Computed values

Compound & Symmetry & Method & Result \\
\hline
Mg4Ni2TiO8 & I4/mmm & r2SCAN+U & heat of formation -2.60 eV per atom \\
K2F5 & C2/m & r2SCAN+rVV10 & volume per atom 16.2 Å3/atom \\